Computed values

Within PBE+U, Eu3B2Se6 (C2/c) is found to have a heat of formation of -1.41 eV atom⁻¹.
Na3As-type rubidium antimonide was studied in optB88-vdW, where its volume per atom equals 48.9 Å³ per atom.